Simulation summary

| compound | system | theory | remark | ionization potential [eV] |
|---|---|---|---|---|
| Bi4GeSe8Sn | nanosheet | PW91 | - | 5.42 |
| SSeTi | nanosheet, in the unit cell of SnSSe | PBE+SOC | doubtful | 5.58 |